First-principles data

With DFT (r2SCAN), we obtain for the (10-11) surface of TiO2 (P-31m) a specific surface energy of 0.79 J/m^2. When TiO2 (rutile, P42/mnm) is measured, the mean surface energy is 2.2 J/m² (anhydrous surface).